Calculated properties

Compound & Symmetry & Functional & Result \\
\hline
LaLi2N4Tc & Pmn2_1, no. 31 & r2SCAN & hole mass (along b) 0.91 m_e; hole mass (along a) 1.0 m_e; hole mass (along c) 7.8 m_e \\
AlInS2 & C2/c, no. 15 & r2SCAN+rVV10 & hole mass (at 6° from c) 0.21 m_e; hole mass (along b) 0.76 m_e; hole mass (at 6° from the normal to the bc plane) 0.93 m_e \\
AlCaGaS4 & Cmcm, no. 63 & r2SCAN & hole mass (along a) 0.57 m_e; hole mass (along c) 3.0 m_e; hole mass (along b) 18 m_e \\
K3H2I & P-3m1 & r2SCAN+rVV10 & hole mass (in the ab plane) 3.9 m_e; hole mass (along c) 4.3 m_e \\
CuRbSe4 & P2_12_12_1, no. 19 & r2SCAN+rVV10 & hole mass (along a) 2.5 m_e; hole mass (along b) 2.8 m_e; hole mass (along c) 3.0 m_e \\
ISSb & Pnma, no. 62 & r2SCAN+rVV10 & hole mass (along c) 0.71 m_e; hole mass (along b) 0.84 m_e; hole mass (along a) 1.4 m_e \\
FSe2 & P1, no. 1 & r2SCAN+rVV10 & hole mass (at 33° from [111]) 0.31 m_e; hole mass (at 11° from [1−1−1]) 1.0 m_e; hole mass (at 23° from [110]) 3.2 m_e \\
BiGa2S4 & P4/nnc & r2SCAN & hole mass (in the ab plane) 1.6 m_e; hole mass (along c) 6.5 m_e \\